formula  case  functional  remark  ¹⁷O QCC (C_Q) [MHz]
non-crystalline InGaZnO4  O atom (bonded to 2 Ga and 1 Zn; 3.01 Å from the defect) at an O vacancy (charge 0; the missing O was bonded to 2 Ga and 1 Zn; nearest metals Ga at 1.6 Å, Ga at 1.6 Å, Zn at 2.0 Å, Zn at 3.8 Å and In at 3.8 Å)  LAK on r²SCAN geometries  such values missed their lab check; a learned potential made the glass  3.87